First-principles data

With r²SCAN on r²SCAN+rVV10 geometries, we obtain for a free-standing (011) slab of polar orthorhombic (Pca21) ZrO2 with 8 cation layers (polar axis along c, 3 HF adsorbed on each surface per 38 Å² cell) (remark: not checked against measurements; includes the effect of the field from its faces' net charge) a surface excess energy per unit area relative to the parent crystal and gaseous HF at 0 K, averaged over both sides of -0.801 J m-2 and a relative energy ΔE taking the bulk m-phase (P21/c) and isolated HF at 0 K as zero of -186.5 meV per cation.
With r²SCAN on r²SCAN+rVV10 geometries, we obtain for a free-standing (111) slab of polar orthorhombic (Pca21) Hf0.5Zr0.5O2 with 2 cation layers ([001] polar axis, Hf and Zr on alternating atomic planes, pristine surfaces) (remark: not checked against measurements; includes the effect of the field from its faces' net charge) a surface excess energy per unit area relative to the parent crystal, averaged over both sides of 1.300 J m-2 and a ΔE vs. bulk monoclinic (P21/c) of 975.3 meV per cation.
Calculations on a free-standing (001) slab of polar orthorhombic (Pca21) HfO2 with 6 cation layers (c as the polar axis, each termination takes up 2 NH3 per cell of area 26 Å², terminations named for their as-cleaved polarity) with r²SCAN+rVV10 (remark: not checked against measurements; the film left that phase as it relaxed, and what it became depends on the search) yield a surface excess energy per unit area relative to the parent crystal and gaseous NH3 at 0 K, averaged over both sides of 0.566 J m-2 and a relative energy ΔE taking the bulk m-phase (P21/c) and isolated NH3 at 0 K as zero of 198.9 meV per cation.